| compound | space group | method | E$_{mix}$ (ref. Sr$_2$CdAs$_2$ and Sr$_2$HgAs$_2$, both Cmc21) [meV atom⁻¹] |
|---|---|---|---|
| monoclinic Sr$_4$CdHgAs$_4$ | Cm, No. 8 | SG4 | 0.067 |